rVV10 gives a 2D form of ordered Hf0.75Ti0.25S2 in R-3m (1 monolayer) a calculated energy band gap of 0.8 eV.